Within r2SCAN, an O atom (bonded to 1 In, 1 Ga and 1 Zn; to 2 In, 1 Ga and 1 Zn without the defect; 2.84 Å from the defect) at an O vacancy holding two H (charge 0; as two H on metals; the missing O was bonded to 2 Ga and 1 Zn; nearest metals Zn at 1.8 Å, Ga at 2.0 Å, Ga at 2.2 Å, In at 3.6 Å and Zn at 3.7 Å) in a-InGaZnO₄ (cooling rate 270 K/ps) (remark: not checked against measurements; a learned potential made the glass; includes a lasting rearrangement of the glass; with the core hole its sign may differ) is found to have a ΔE_B(O 1s, initial state) with respect to the pristine-film O average of -0.18 eV and a ΔE_B(O 1s, initial state) with respect to the same site in the defect-free cell of -0.89 eV.